interstitially incorporated C close to where the Al<sub>2</sub>O<sub>3</sub> film meets the 4H-SiC(0001) substrate (4.4 Å into the 4H-SiC from interface 1, the Si face, (0001), of 4H-SiC against Al2O3, bonded to 1 C + 2 Si at charge +2, bonded to 1 C + 3 Si at charge -2, Fermi level at the VBM of 4H-SiC, against graphite) was studied in HSE (remark: one site in one model; not checked against measurements), where its formation energy of the defect with charge q = +2 equals 3.97 eV, its formation energy of the defect with charge q = +1 equals 4.90 eV, its formation energy of the defect with charge q = 0 equals 6.52 eV, its formation energy of the defect with charge q = -1 equals 8.77 eV and its formation energy of the defect with charge q = -2 equals 11.55 eV.